Simulation summary

r²SCAN gives an O atom (neighbours Ga at 1.88 Å (which has 4 O), Zn at 1.99 Å (4 O), Zn at 2.00 Å (4 O), Zn at 2.05 Å (4 O); 2.63 Å from the defect) at interstitial H (charge 0; as H on metal; nearest metals Zn at 1.7 Å, In at 2.2 Å, Ga at 2.7 Å, Ga at 3.1 Å and Ga at 3.2 Å) in amorphous InGaZnO4 (a-InGaZnO4) (remark: a learned potential made the glass; the structure isn't a minimum in HSE06; this form is never the stable one in HSE06) a ¹⁷O Fermi contact term of -15.3 MHz, a ¹⁷O hyperfine coupling Axx (smallest-magnitude principal value) of -2.9 MHz, a principal ¹⁷O hyperfine coupling constant of intermediate magnitude of -3.0 MHz and a ¹⁷O HFC tensor principal value of greatest magnitude of -40.1 MHz.